Simulation summary

With r2SCAN, we obtain for a TaVO5(100) slab [P4/n] (13.6 Å thick film) an electron affinity of 5.63 eV.